formula & system & theory & remark & result \\
\hline
monoclinic HfO$_{2}$($\bar{1}$11), bare & reaction AlCl3 → AlCl2* + Cl* (dissociative adsorption), 1.31 nm² cell & r2SCAN+rVV10 & the saddle covers only a later part of the step; charges from the smooth valence density & Σq_Bader over the gas-derived atoms at the TS 0.16 e \\
bare MgO(100) & etch step SOCl2(g) → Cl (on 1 Mg) + SOCl (on 2 Mg and 1 O), with the surface's Mg-O parted (SOCl2 breaking its S-Cl bond), 1.41 nm² cell & r2SCAN+rVV10 & charges from the smooth valence density & transition-state Bader charge summed over all atoms of the incoming gas -0.49 e; Bader charge summed over all atoms from the incoming gas in the adsorbed-product configuration -0.41 e \\